CdGa₂Br₂Cl₂ [C2/m, no. 12] by r²SCAN+rVV10 -> modulus of the chlorine nuclear quadrupole coupling e²Qq/h 10.8 MHz, highest zero-field quadrupole resonance frequency of the Cl nuclei 5.44 MHz
C₁₄H₁₂F₁₂I₂N₂ [P1̄, no. 2] by r²SCAN+rVV10 -> C11 22.8 GPa, C12 6.7 GPa, C13 13.7 GPa, C22 18.5 GPa, C23 13.1 GPa, C33 33.3 GPa
CsAuSiS₃ [C2/m, no. 12] by HSE06 -> theoretical Eg 2.85 eV
SrAuScTe3 [Pnma] by HSE06 -> theoretical smallest valence-to-conduction band separation at the same k-point 1.00 eV, theoretical energy gap including spin-orbit interaction 0.85 eV, theoretical lowest direct energy gap with spin–orbit effects 0.85 eV